DFT results

LDA predicts that a 2D sheet of 1T-PtSe2 (No. 164) (1-layer) has an ionization energy of 5.9 eV.
HSE03 predicts that MgZnO2(11-20) surface (No. 160) (8.1 Å thick) has an ionization energy of 6.4 eV.
PBE gives a slab cut parallel to the (110) plane of InSb (around 11 angstroms thick, outermost antimony swapped out for arsenic) an ionization energy of 4.5 eV.
Measurements on SiO2 (amorphous) find an ionisation energy of 9.4 eV. PBEsol predicts that the (0001) surface of quartz (SiO2) (No. 154) (7.3 Å thick) has an ionization energy of 8.5 eV.
PBE gives a 2D sheet of PbBr2 (No. 64) (N = 4 layers) an ionization energy of 6.8 eV.
r2SCAN predicts that a sheet of HfNI (R-3m) (2 layers) has an ionization energy of 5.2 eV.
PBE gives the (11-20) surface of ScAlO3 (R3c) (5.1 Å film) an ionization energy of 6.4 eV.
PBE+D3(BJ) gives Cd2AsCl(11-20) surface (No. 160) (6.6 Å thick) an ionization energy of 5.3 eV.
PBE gives Si3GeSn2(100) surface (No. 44) (6.1 Å thick hydrogen-passivated film) an ionization energy of 4.6 eV.
TPSS gives the (10-10) surface of Na2MgPb (P63/mmc) (4.5 Å film) an ionization energy of 2.6 eV.
PBE0@PBE predicts that a (10-10) film of KSnAs (about 7 Å thick, with Sb for the outermost As) has an ionization energy of 4.0 eV.
r2SCAN gives the (100) surface of In3Ga2P5 (I-4m2) (6.1 Å film) an ionization energy of 5.4 eV.
PBEsol predicts that a slab cut parallel to the (110) plane of HgTe (≈12-Å-thick layer) has an ionization energy of 4.8 eV.
r2SCAN predicts that the (11-20) surface of Al5P3N2 (R3m) (7.2 Å film) has an ionization energy of 5.7 eV.
PBE+D3(BJ) gives a 2D sheet of In2GaSe2S (No. 8) (N = 2 layers) an ionization energy of 5.7 eV.
Experiment gives MgO (Fm-3m) an ionisation energy of 6.7 eV (MIES). r2SCAN gives MgO(110) surface (22.3 Å thick) an ionization energy of 4.8 eV.
PBE predicts that AuPS4(100) surface (No. 82) (13.1 Å thick) has an ionization energy of 5.8 eV.
PBE predicts that the (11-20) surface of wurtzite InN (P63mc) (9.0 Å film) has an ionization energy of 5.3 eV.
r2SCAN predicts that the (001) surface of NaH (Fm-3m) (21.5 Å film) has an ionization energy of 4.4 eV.
PBE0@PBE predicts that beta-Si3N4(0001) surface (7.3 Å thick) has an ionization energy of 7.1 eV.
PBE gives the (11-20) surface of Ga3AsSb2 (P3m1) (4.2 Å film) an ionization energy of 4.8 eV.
PBE+D3(BJ) predicts that a sheet of MoSeTe (R3m) (2 layers) (remark: doubtful) has an ionization energy of 5.4 eV.
r2SCAN gives AlB2N2P(100) surface (No. 44) (5.1 Å thick) an ionization energy of 5.4 eV.
PBE+D3 predicts that a 2D sheet of Al3Ga5Te4Se2S2 (remark: doubtful) has an ionization energy of 5.6 eV.
PBE+U predicts that Se substituting for Cl in a sheet of CrOCl (12.5% Se) (remark: doubtful) has an ionization energy of 6.2 eV.
PBE predicts that a 2D sheet of SrFI has an ionization energy of 6.8 eV.
r2SCAN+D3(BJ) predicts that GaAlN2(11-20) surface (No. 156) (6.3 Å thick) has an ionization energy of 6.1 eV.
PBE predicts that HfO2(100) surface (No. 29) (5.3 Å thick) has an ionization energy of 7.2 eV.
r2SCAN gives a 2D sheet of SnSi3H an ionization energy of 4.8 eV.
PBEsol predicts that the (11-20) surface of Zn2SeTe (R3m) (8.3 Å film) has an ionization energy of 5.4 eV.
PBEsol predicts that Cu2GaAlO4(10-10) surface (No. 164) (5.0 Å thick) has an ionization energy of 5.0 eV.
HSE03 gives TlSe(101) surface (No. 140) (10.3 Å thick) (remark: doubtful: the cells may differ in a second way, such as a distortion that only some of them made, so their differences needn't come from the stated change) an ionization energy of 5.2 eV.